First-principles data

Al2 La1 Pd4 Y1 (P-6m2), neutral missing Pd atom (VPd) (10-fold site), 32-atom cell | r²SCAN | average outward movement of the atoms coordinating the defect site: -0.014 Å | largest displacement of a host atom: 0.114 Å